First-principles data

At the revTPSS level, Ru1 Ta2 [I4/mmm, tetragonal] shows a density of states N(E) averaged over approximately EF ± 0.2 eV of 0.893 states/eV per atom and an average electron speed at the Fermi level of 3.819 10⁵ m/s.

At the vdW-DF2 level, C1 Si1 Ta1 Ti1 [Pmm2, orthorhombic] (lattice fixed to that of TiVCSi) shows a density of states N(E) averaged over approximately EF ± 0.2 eV of 0.597 states/eV per atom.

According to MS0, F2 Fe2 O1 Pb2 S2 [I4/mmm, tetragonal] (pressure: 2 GPa) has a density of states N(E) averaged over approximately EF ± 0.2 eV of 0.248 states/eV per atom, a spin polarisation in the vicinity of the Fermi level of 33.92 % and a highest spin moment of any atom of 3.469 Bohr magnetons.

According to DFT-PBEsol, ZrAl2 [P6/mmm] (-4.5% uniaxial strain along [1-100], other dimensions held) has a density of states N(E) averaged over approximately EF ± 0.2 eV of 0.362 states/eV per atom, an average electron speed at the Fermi level of 6.567 10⁵ m/s, an E_strained − E_unstrained of 27.22 meV per atom and a longitudinal stress in uniaxial tension (+) or compression (−) of -11.93 GPa.

At the hybrid DFT (HSE06) level, Cu1 Rh1 Ta4 [Cmmm, orthorhombic] shows a density of states N(E) averaged over approximately EF ± 0.2 eV of 0.588 states/eV per atom.

At the DFT-PBEsol level, Ga3AlSb3N [Pmm2] shows a density of states N(E) averaged over approximately EF ± 0.2 eV of 0.133 states/eV per atom, a Voigt–Reuss–Hill shear modulus of 32.02 GPa, a polycrystalline Young's modulus (Hill) of 82.05 GPa, a Poisson's ratio from the Hill-averaged bulk and shear moduli of 0.281, a longitudinal sound speed in the polycrystalline material of 4.321 km s⁻¹ and a polycrystalline transverse sound velocity of 2.384 km s⁻¹.

According to DFT-PBEsol, Ge1 Ni6 Si2 [P-6, hexagonal] has a density of states N(E) averaged over approximately EF ± 0.2 eV of 0.341 states/eV per atom, a Voigt–Reuss–Hill shear modulus of 70.86 GPa, a polycrystalline Young's modulus (Hill) of 190.8 GPa, an elastic stiffness constant C11 of 334.6 GPa, an elastic stiffness constant C12 of 170.4 GPa and an elastic stiffness constant C13 of 183.7 GPa.

At the DFT-PBEsol level, Ga1 Ge1 Ni5 [P4/mmm, tetragonal] shows a density of states N(E) averaged over approximately EF ± 0.2 eV of 0.966 states/eV per atom, a Voigt–Reuss–Hill shear modulus of 62.76 GPa, a polycrystalline Young's modulus (Hill) of 168.5 GPa, an elastic stiffness constant C11 of 238.6 GPa, an elastic stiffness constant C12 of 135.5 GPa and an elastic stiffness constant C13 of 164.9 GPa.

According to MS-PBEl, alpha-Ti [P63/mmc] (+2% uniaxial strain along [0001]) has a density of states N(E) averaged over approximately EF ± 0.2 eV of 1.004 states/eV per atom, an average electron speed at the Fermi level of 2.924 10⁵ m/s, an E_strained − E_unstrained of 2.066 meV per atom and a longitudinal stress in uniaxial tension (+) or compression (−) of 3.416 GPa.

At the rMS-RPBEl level, Sr2 Zn1 [I4/mmm, tetragonal] (remark: doubtful) shows a density of states N(E) averaged over approximately EF ± 0.2 eV of 0.925 states/eV per atom and an average electron speed at the Fermi level of 3.789 10⁵ m/s.

At the TPSS level, Au2 Sn2 Sr1 [I4/mmm, tetragonal] (lattice fixed to that of SrAu2Al2) shows a density of states N(E) averaged over approximately EF ± 0.2 eV of 0.371 states/eV per atom.

According to SCAN, Al2 B1 O1 Sc6 [Fm-3m, cubic] has a density of states N(E) averaged over approximately EF ± 0.2 eV of 0.334 states/eV per atom.

According to hybrid DFT (HSE06), Ti2S [P63/mmc] (on the lattice of Hf2S) has a density of states N(E) averaged over approximately EF ± 0.2 eV of 0.590 states/eV per atom.

According to hybrid DFT (HSE06), Cu1 Sb3 Zr2 [P-4m2, tetragonal] has a density of states N(E) averaged over approximately EF ± 0.2 eV of 0.283 states/eV per atom.

At the optB86b-vdW level, Cu1 Ni2 Pd1 Sc4 [R-3m, rhombohedral] ((10-10) plane strained biaxially by -0.5%) shows a density of states N(E) averaged over approximately EF ± 0.2 eV of 0.676 states/eV per atom.

At the hybrid DFT (HSE06) level, Al1 Ga1 Pt2 Sr1 [I-4m2, tetragonal] shows a density of states N(E) averaged over approximately EF ± 0.2 eV of 0.398 states/eV per atom.

At the r²SCAN+SOC level, Pd1 Pt1 Sc1 Y1 [Amm2, orthorhombic] shows a density of states N(E) averaged over approximately EF ± 0.2 eV of 0.631 states/eV per atom and an average electron speed at the Fermi level of 4.196 10⁵ m/s.

At the DFT-PBEsol level, Au1 Ge2 P4 Si1 [Fmm2, orthorhombic] (remark: doubtful: the cell's symmetry or starting geometry may have kept it from a lower structure) shows a density of states N(E) averaged over approximately EF ± 0.2 eV of 0.321 states/eV per atom.

At the hybrid DFT (HSE06) level, ZrNiCu4 [F-43m] shows a density of states N(E) averaged over approximately EF ± 0.2 eV of 0.292 states/eV per atom, a Voigt–Reuss–Hill shear modulus of 44.29 GPa, a polycrystalline Young's modulus (Hill) of 120.7 GPa, an elastic stiffness constant C11 of 220.9 GPa, an elastic stiffness constant C12 of 109.7 GPa and an elastic stiffness constant C44 of 38.04 GPa.

According to DFT-PBEsol, Ag1 Cu4 Ti1 [F-43m, cubic] has a density of states N(E) averaged over approximately EF ± 0.2 eV of 0.693 states/eV per atom.

At the DFT (LDA) level, Al7 Ni1 [Fm-3m, cubic] (lattice fixed to that of TiAl7) (remark: doubtful: the k-mesh, or the interpolation on it, may be too coarse) shows a density of states N(E) averaged over approximately EF ± 0.2 eV of 0.479 states/eV per atom.

At the WC level, Ba2 Co1 Ga1 [R3m, rhombohedral] (lattice fixed to that of Ba2PtGa) shows a density of states N(E) averaged over approximately EF ± 0.2 eV of 1.217 states/eV per atom.

At the DFT (LDA) level, CoZnSn2O6 [R3] shows a density of states N(E) averaged over approximately EF ± 0.2 eV of 0.723 states/eV per atom, a spin polarisation in the vicinity of the Fermi level of -99.51 % and a highest spin moment of any atom of 2.542 Bohr magnetons.

At the WC level, Au2 Fe1 Rh1 [I-4m2, tetragonal] (pressure: 4 GPa) shows a density of states N(E) averaged over approximately EF ± 0.2 eV of 0.610 states/eV per atom, an average electron speed at the Fermi level of 4.085 10⁵ m/s, a spin polarisation in the vicinity of the Fermi level of -38.40 % and a highest spin moment of any atom of 3.154 Bohr magnetons.

According to WC+SOC, BaPd5 [P6/mmm] has a density of states N(E) averaged over approximately EF ± 0.2 eV of 0.943 states/eV per atom.

According to HISS, As1 Bi3 Nb3 Ta1 [Pmm2, orthorhombic] (under uniaxial strain of +2.4% in the [010] direction, other dimensions fixed) has a density of states N(E) averaged over approximately EF ± 0.2 eV of 0.201 states/eV per atom, an E_strained − E_unstrained of 8.140 meV per atom and a longitudinal stress in uniaxial tension (+) or compression (−) of 5.076 GPa.

At the optB86b-vdW level, Ge3 Pb1 [R3m, rhombohedral] shows a density of states N(E) averaged over approximately EF ± 0.2 eV of 0.159 states/eV per atom.

At the DFT (r2SCAN) level, Au4 V1 [I4/mmm, tetragonal] (+3% biaxial strain parallel to (001), zero out-of-plane strain) shows a density of states N(E) averaged over approximately EF ± 0.2 eV of 0.666 states/eV per atom, an E_strained − E_unstrained of 29.58 meV per atom and a mean in-plane stress σ∥ (positive = tensile) of 8.684 GPa.

According to hybrid DFT (HSE06), phi-AgIn2 [I4/mcm, tetragonal] ((001) plane strained biaxially by -3%) has a density of states N(E) averaged over approximately EF ± 0.2 eV of 0.347 states/eV per atom and a mean in-plane stress σ∥ (positive = tensile) of -2.412 GPa.

According to hybrid DFT (HSE06), La2CuZnSi2 [P-6m2] has a density of states N(E) averaged over approximately EF ± 0.2 eV of 0.634 states/eV per atom.

According to MS-PBEl, Ba2 In3 Mg1 [Cm, monoclinic] has a density of states N(E) averaged over approximately EF ± 0.2 eV of 0.516 states/eV per atom.

According to hybrid DFT (HSE06), Ag2 Au4 Cd1 Zn1 [I4/mmm, tetragonal] has a density of states N(E) averaged over approximately EF ± 0.2 eV of 0.217 states/eV per atom.